First-principles data

Formula	Symmetry	Case	Theory	Remark	Result	experiment
NbBiO$_4$	I4$_1$/a	-	DFT-HSE06	-	computed band gap 4.14 eV	NbBiO4 (phase not stated): band gap = 2.6 eV
CuMnY$_2$C	P4/mmm	-	r2SCAN+rVV10	not the ground state	density of states within about 0.4 eV of the Fermi level 0.545 states/eV per atom; spin polarisation near the Fermi level -10.58 %; largest spin moment on one atom 3.040 μB	-
WSe6ICl6	P-1	-	r2SCAN+D3(BJ)	-	lattice constant a 6.676 Å; lattice constant b 7.411 Å; lattice constant c 7.999 Å	-
pyrite-type GeN$_2$	Pa$\bar{3}$	-	WC	-	computed smallest direct gap 2.992 eV	-
SnAg$_4$Sr$_2$Ge$_3$	P$\bar{4}$m2	$\mathrm{v_{Ag}}^{0}$ center (site 2 of 3), 30 atoms per supercell	rev-vdW-DF2	-	density of states within about 0.4 eV of the Fermi level 0.469 states/eV per atom	-
Bi$_2$In$_3$Ba$_2$	C2/m	-	DFT-HSE06	doubtful: it includes the strain energy of another functional's geometry	formation energy -0.56 eV/atom	-
ZrPd2Ag	P4/mmm	(110) surface, 7.3 Å film	DFT-HSE06	-	density of states within about 0.2 eV of the Fermi level 0.350 states/eV per atom	-
ordered Mg$_{0.4}$Cd$_{0.6}$S	I$\bar{4}$m2	(100) surface plane, film 8.2 angstroms in thickness	DFT-HSE06	-	surface energy 0.48 J/m2	-